DFT results

Task: estimate the RPBE//r2SCAN+rVV10 result for the reaction O-H* + O-Ge(OH)3* → (O)2Ge(OH)2* + H2O (condensation; following O-H* + GeCl4 → O-GeCl3* + HCl and then O-GeCl3* + H2O → O-GeCl2(OH)* + HCl and then O-GeCl2(OH)* + H2O → O-GeCl(OH)2* + HCl and then O-GeCl(OH)2* + H2O → O-Ge(OH)3* + HCl; the grafted Ge is bonded to one O of the surface) on amorphous SiO2 with 4.1 OH per nm² (1.45 nm² cell) (remark: not checked against measurements; one patch of a glass that a learned potential made).
Answer: reaction barrier 0.46 eV